DFT results

amorphous InGaZnO4 (cooled at 3 K/ps), O atom (bonded to 1 In, 2 Ga and 1 Zn; 2.82 Å from the defect) at an O vacancy (charge 0; the missing O was bonded to 1 In, 1 Ga and 1 Zn; nearest metals Ga at 1.5 Å, Zn at 1.8 Å, In at 1.8 Å, In at 3.4 Å and Zn at 3.4 Å) by HSE06 on r2SCAN geometries (remark: such values missed their lab check; a learned potential made the glass) => electric quadrupole coupling constant C_Q of the O-17 nucleus 2.63 MHz